Computed values

baddeleyite-type HfO2, substitutional aluminum impurity at the hafnium site next to a substitutional niobium impurity at the hafnium site (Al_Hf–Nb_Hf), charge -1, spin 1/2, about C1 symmetry, nucleus: Hf with 7 O at 2.03 to 2.25 Å, 3.38 Å from the atom with the most spin
functional: PBEsol on HSE06 geometries
net spin within the atom's Voronoi cell: 0.007 electrons

α-cristobalite SiO2(101) with 4.9 single silanols per nm², C atom (in a molecule with no bond to the surface; bonded to 3 H and C) of intact adsorbed Si(nPr)(OMe)3, coverage 0.61 per nm²
functional: r²SCAN ΔSCF on r²SCAN+rVV10 geometries
remark: not checked against measurements
core-level C 1s binding-energy shift (relative to C bonded to 3 H and C in gaseous Si(nPr)(OMe)3): 0.63 eV
initial-state part of the C 1s shift (relative to C bonded to 3 H and C in gaseous Si(nPr)(OMe)3): 1.03 eV
final-state (screening) part of the C 1s shift (relative to C bonded to 3 H and C in gaseous Si(nPr)(OMe)3): -0.40 eV